Calculated properties

When the intermediate in the aqueous cleavage of the Si-O bond of Si(CH3)2-O in the ring Si(CH3)2O(SiH2O)3 (a cluster model of a low-k organosilicate) by acid hydrolysis with H3O⁺ (3 further explicit waters, etchant at 1 mol/L, associative path; at this point: adduct) is calculated with B3LYP-D4/C-PCM (remark: a structure keeps a stray imaginary mode), the Si-O distance (bond to the leaving group) is 2.087 Å.

We ran ωB97M-V//r2SCAN+rVV10 on the ligand transfer F* + SiCl2(CH3)2 → Cl* + SiFCl(CH3)2, which hands Cl to a top Ga atom (originally bonded to 3 F and 2 O) on fluorinated β-Ga₂O₃(010) with 11.6×10¹⁴ F/cm² (1.37 nm² surface cell) (remark: r2SCAN+rVV10 missed its lab check on barriers; a more strongly bound state lies off this path; the ligand ends on another atom; the surface is metastable, as it has a lower form) and found that its overall barrier (largest rise from any state to a later one, desorption included) is 0.39 eV.

When the reaction O-H* + O-SnI3* → (O)2SnI2* + HI (later ligand exchange; following O-H* + SnI4 → O-SnI3* + HI; the grafted Sn is bonded to one O of the surface) on amorphous SiO₂ surface with 4.1 OH groups per square nanometer (1.45 nm² supercell) is calculated with HSE06-D3(BJ)//r2SCAN+rVV10 (remark: r2SCAN+rVV10 missed its lab check on barriers; one patch of a glass that a learned potential made), the activation barrier is 1.64 eV and the reverse barrier (from the adsorbed products) is 0.47 eV.

When an O atom (bonded to 1 In and 3 Zn; 3.00 Å from the defect) at an O vacancy holding two H (charge +2; as one H on metal and a hydroxyl; the missing O was bonded to 3 In; nearest metals In at 1.9 Å, In at 2.3 Å, In at 2.7 Å, Zn at 3.3 Å and Zn at 3.4 Å) in amorphous indium zinc oxide with an atomic In:Zn ratio of 1:1 is calculated with LAK on r2SCAN geometries (remark: such values missed their lab check; a learned potential made the glass; includes a lasting rearrangement of the glass), the quadrupole coupling C_Q of ¹⁷O is -2.01 MHz.

When gaseous NbO2 (name: niobium dioxide) is calculated with binary-encounter-Bethe (BEB) theory on G0W0 levels//ωB97X-D3(BJ) (remark: not checked against measurements), the total electron-impact ionization cross section at 50 eV is 7.88 Å², the total electron-impact ionization cross section at 70 eV is 8.44 Å², the total electron-impact ionization cross section at 100 eV is 8.39 Å², the total electron-impact ionization cross section at 200 eV is 6.96 Å², the total electron-impact ionization cross section at 500 eV is 4.25 Å² and the total electron-impact ionization cross section at 1000 eV is 2.62 Å².

We ran HSE06 on Ni_In in ordered In₀.₅Al₀.₅P [P-4m2, no. 115] and found that its distance from the Ni atom to its nearest neighbour, P (charge 0) is 2.32 Å, its displacement of the Ni atom from the lattice site (charge 0) is 0.02 Å, its distance from the Ni atom to its nearest neighbour, P (charge -1) is 2.35 Å, its displacement of the Ni atom from the lattice site (charge -1) is 0.09 Å, its distance from the Ni atom to its nearest neighbour, P (charge -2) is 2.33 Å and its displacement of the Ni atom from the lattice site (charge -2) is 0.02 Å.

We ran r2SCAN on an In atom (bonded to 6 O; 3.60 Å from the defect) at interstitial H (charge -1; as a hydroxyl; nearest metals In at 2.5 Å, In at 2.6 Å, In at 2.6 Å, Ga at 2.7 Å and Zn at 3.0 Å) in non-crystalline In–Ga–Zn oxide with [In]:[Ga]:[Zn] = 5:1:3 (remark: not checked against measurements; a learned potential made the glass; it may ionize in a larger cell; metals trap two of the electrons, and in HSE06 such forms are almost never as stable as charge +1; without the cell's charged background, about 0.2 eV higher per unit of positive charge; with the core hole its sign may differ) and found that its initial-state In 1s binding-energy shift (relative to its element's mean in the defect-free film) is 0.05 eV and its initial-state In 1s binding-energy shift (relative to the same atom without the defect) is 0.29 eV.

We ran optB88-vdW on rev-vdW-DF2 geometries on an ordered monolayer of the carboxylic acid C12H24O2 (R-COOH → RCOO* + H*, R = undecyl, H* on a surface anion) on uncoated GaN(10-10) substrate (remark: this kind of calculation missed its lab check) and found that its packing density with the lowest energy per molecule (out of 2.43, 3.04 and 4.06) is 3.04 molecules/nm².

When HfAu₃ [Pmmn, no. 59] (with b the longer of the a and b axes) is calculated with r2SCAN (remark: not checked against measurements), the squared Drude plasma energy (along a) is 20.9 eV², the squared Drude plasma energy (along b) is 34.2 eV² and the squared Drude plasma energy (along c) is 13.7 eV².

When an O atom (bonded to 1 In and 2 Ga at 1.82 to 2.38 Å) in amorphous indium gallium oxide with an atomic In:Ga ratio of 1:5 (pristine structure from quench run 4) is calculated with r2SCAN with semicore states (remark: such values missed their lab check; a learned potential made the glass), the quadrupole coupling C_Q of ¹⁷O is -4.77 MHz.

We ran r2SCAN on Nb diffusion via vacancies in dimolybdenum carbide [Pbcn, no. 60] (substituting for Mo, with an Mo vacancy partner, cell setting a < c < b) (remark: not checked against measurements; activation energies built on it missed their lab check) and found that its migration barrier (along [100]) is 2.55 eV, its upper bound on the migration barrier (in all three dimensions) is 2.76 eV and its top of the highest hop in which the guest moves (above the lowest guest-vacancy pair) is 2.21 eV.

We ran r2SCAN on HSE06 geometries on Si on Hf's site next to a vacancy of O in HfSiO4 [I41/amd] (charge +1, spin 1/2, about Cs symmetry, nucleus: Si with 3 O at 1.62 to 1.63 Å, with the most spin) (remark: this charge is never the stable one) and found that its net spin on the atom (in its Voronoi cell) is 0.586 electrons.

When the band of the rock of CH3 bonded to Si (the 2nd highest in wavenumber of 3 such; 2 modes per cell) at the reacting site before the step O-SiMe3* + ZnEt2 → O-ZnEt* + SiMe3Et (earlier: SiMe3(NMe2) binds at O-H and loses NMe2 as HNMe2) on hydroxylated α-Al₂O₃(0001) (15.3 bridging OH/nm²) (cell area 1.4 nm²) is calculated with r2SCAN+rVV10, the share of the named motion in the band is 57 %.

When Sc on Zr's site next to interstitial H in monoclinic ZrO2 [P21/c] (charge -1, spin 1/2, about C1 symmetry, nucleus: Sc with 7 O at 2.09 to 2.23 Å and 1 H at 2.27 Å, part of the defect, 4.18 Å from the atom with the most spin) is calculated with DD-PBE0 on HSE06 geometries (remark: not checked against measurements; this charge is never the stable one), the quadrupole coupling eQVzz/h of ⁴⁵Sc is 5.88 MHz.

When an added sulfur atom in amorphous Ti₃₅Al₁₅N₅₀ (in the deepest energy well of each simulation box, averaged over boxes) is calculated with r2SCAN (remark: a most stable site has a host atom moved to another place, and a lower one may have been missed; a learned potential made the glass), the distance from S to the nearest host atom is 2.33 Å and the coordination number of S is 5.3.

When the gas-phase protolysis Cu(acac)2 + H2O2 → Cu(acac)(OOH) + Hacac (Hacac: acetylacetone (enol), acac: acetylacetonate) is calculated with PW6B95-D3(BJ)//ωB97X-D3(BJ) (remark: the same calculation in ωB97M-V missed its lab check on transition metals' reaction enthalpies), the reaction enthalpy at 298 K is 75.1 kJ/mol.

We ran HISS on Cu_Ti in anatase titania (total spin moment of 4 μB in the +1 charge state and 3 μB in the 0 charge state) (remark: the same atoms are lower as another defect; a real capture probably passes through an excited state; such barriers missed their lab check, and real ones can be far lower) and found that its Marcus capture barrier (electron capture at charge +1) is 0.65 eV.

When an O atom (bonded to 3 Al at 1.76 to 1.89 Å; 3.9 Å from the defect's centre; 4.3 Å into the amorphous Al2O3 from the interface at the C face (000-1) of 4H-SiC) at an O vacancy (charge 0; 2.1 Å into the amorphous Al2O3 from the interface at the C face (000-1) of 4H-SiC) in a stack of Al₂O₃/4H-SiC(0001) stack is calculated with r2SCAN ΔSCF on HSE06 geometries (remark: atoms' shifts narrowly missed their lab check; one small model of the interface), the core-level O 1s binding-energy shift (relative to the same atom without the defect) is 0.12 eV.

When the reaction AlH(CH3)2* → AlH(CH3)* + CH3* on Al/Ir-terminated IrAl(110) precovered with 15.6 Ir per nm² (1.02 nm² cell) is calculated with RPBE//rev-vdW-DF2 (remark: further bonds break past the saddle), the energy of the transition state relative to the gas-phase reactant is -1.96 eV.

We ran PBEsol on r2SCAN+rVV10 geometries on a slab model of the orthorhombic Pca21 HfO₂ (100) surface (free-standing, 6 cation layers) (polar axis c, bare 1×2 supercell (51 Å²), 2 Lu_Hf and 1 V_O in the middle layers) (remark: not checked against measurements; the doped film is only metastable; includes a rearrangement of a face) and found that its solution energy (taking up bixbyite Lu2O3 and giving off monoclinic HfO2) is 0.550 eV per Lu and its magnitude of the change on doping in the vacuum-level step is 0.34 eV.

When an O atom (bonded to 1 Ga and 2 Zn; to 1 Ga and 3 Zn without the defect; 3.72 Å from the defect) at an O vacancy holding two H (charge 0; as two H on metals; the missing O was bonded to 4 Zn; nearest metals Zn at 1.6 Å, Zn at 2.1 Å, Zn at 2.1 Å, Zn at 2.7 Å and Zn at 3.5 Å) in amorphous gallium zinc oxide with an atomic Ga:Zn ratio of 1:5 is calculated with HSE06 on r2SCAN geometries (remark: such values missed their lab check; a learned potential made the glass; includes a lasting rearrangement of the glass), the quadrupole coupling C_Q of ¹⁷O is 3.32 MHz.

When an O atom (bonded to 1 In, 1 Ga and 2 Zn; 3.06 Å from the defect) at interstitial H (charge -1; as H on metal; nearest metals Zn at 1.7 Å, Ga at 2.0 Å, Zn at 2.0 Å, Ga at 3.1 Å and Zn at 3.2 Å) in non-crystalline In–Ga–Zn oxide with [In]:[Ga]:[Zn] = 2:1:2 is calculated with LAK on r2SCAN geometries (remark: such values missed their lab check; a learned potential made the glass; usually not the lowest form at this charge), the quadrupole coupling C_Q of ¹⁷O is 2.34 MHz.

We ran r2SCAN on an O atom (bonded to 2 In and 2 Zn; 3.95 Å from the defect) at an O vacancy holding one H (charge -1; as H on metal; the missing O was bonded to 3 In; nearest metals In at 1.4 Å, In at 2.2 Å, In at 2.6 Å, In at 3.6 Å and Ga at 3.8 Å) in non-crystalline In–Ga–Zn oxide with [In]:[Ga]:[Zn] = 4:1:1 (remark: not checked against measurements; a learned potential made the glass; metals trap two of the electrons, and in HSE06 such forms are almost never as stable as charge +1; includes a lasting rearrangement of the glass; without the cell's charged background, about 0.2 eV higher per unit of positive charge; with the core hole its sign may differ) and found that its initial-state O 1s binding-energy shift (relative to its element's mean in the defect-free film) is -0.66 eV and its initial-state O 1s binding-energy shift (relative to the same atom without the defect) is -0.09 eV.

We ran HSE06 on interstitial H near the interface of SiO2 on relaxed Si0.5Ge0.5(001) (depth 8.6 Å in Si₀.₅Ge₀.₅ (interface 1), 2-fold Si coordination for q = +1, 1-fold for q = -1) (remark: one site in one model) and found that its net spin moment (charge state +1) is 0.00 μB, its length of the H atom's shortest bond, to Si (charge state +1) is 1.601 Å and its intrinsic atomic orbital (IAO) charge of the H atom (charge state +1) is -0.14 e.

We ran HSE06 on r2SCAN geometries on an O atom (bonded to 1 In and 2 Ga; 2.83 Å from the defect) at an O vacancy with one H 2.8 Å away (charge -1; as H on metal; the missing O was bonded to 2 In, 1 Ga and 1 Zn; the metals nearest to the vacant site are In at 1.5 Å, In at 2.1 Å, Zn at 2.2 Å, Ga at 2.2 Å and Ga at 3.4 Å) in non-crystalline In–Ga–Zn oxide with [In]:[Ga]:[Zn] = 3:1:2 (remark: such values missed their lab check; a learned potential made the glass; metals trap two of the electrons, and in HSE06 such forms are almost never as stable as charge +1) and found that its quadrupole coupling C_Q of ¹⁷O is 4.30 MHz.

We ran PW6B95-D3(BJ)//ωB97X-D3(BJ) on TaCl₅ + CH₃SH → Ta(CH₃S)Cl₄ + HCl (gas-phase protonolysis) (remark: the same calculation in ωB97M-V missed its lab check on transition metals' reaction enthalpies) and found that its reaction enthalpy at 298 K is 17.2 kJ/mol.

We ran r2SCAN on Ca_Si in niobium disilicide [P6₂22, no. 180] (remark: not checked against measurements) and found that its solution energy (against bulk Ca and bulk Si) is 3.36 eV.

When the gas-phase dissociation AsH2(hmds)⁻ (in loosely held pieces) → AsH2⁻ + hmds (hmds: bis(trimethylsilyl)amido) is calculated with ωB97M-V//ωB97X-D3(BJ) (remark: not checked against measurements), the dissociation energy at 0 K is 1.82 eV.

When an O atom (bonded to 2 Ge at 1.75 Å with an angle of 123°; 3.7 Å from the defect's centre; 1.8 Å into the amorphous GeO2 from the interface) at a Ge dangling bond (backed by three Ge) (charge 0; spin moment 1 μB; at the interface) in a stack of (001)Ge/GeO₂ structure (model no. 2) is calculated with PBEsol ΔSCF on HSE06 geometries (remark: atoms' shifts narrowly missed their lab check; one small model of the interface; the mean of any spin-split line), the core-level O 1s binding-energy shift (relative to the mean line inside the amorphous GeO2 without the defect) is -0.70 eV.

When C_Mo in 3R-molybdenum disulphide [R3m, no. 160] is calculated with DD-RSH-CAM, the transition level below conduction band (-1/-2) is 0.37 eV.

When the cleavage of the Si–H bond in the silicon cluster model Si(SiH₃)₃–H by HF in aqueous solution (no additional explicit waters, 1 M etchant, direct pathway without adduct formation) is calculated with DLPNO-CCSD(T)/CBS//B3LYP-D4 plus ωB97M-V/SMD solvation (remark: this method missed its lab check; the change with temperature is unreliable), the log10 of the Eyring rate per bond in s⁻¹ (80 °C, 1 mol/L of etchant) is -16.2.

When La_Ca in calcium fluoride [Fm-3m, no. 225] (total spin moment of 0 μB in the +1 charge state and 1 μB in the 0 charge state) is calculated with HISS (remark: from an extrapolated curve; such values missed their lab check), the relaxation energy (charge 0, from the geometry of charge +1) is 1.53 eV and the Huang Rhys factor (charge 0, from the geometry of charge +1) is 37.